Crystal, Space group, Theory, Remark, Highest phonon wavenumber at q = 0 (without LO–TO splitting) [cm^-1]
RuPtP, F-43m, PET-OMAD-S (machine-learned potential), without LO-TO splitting, 326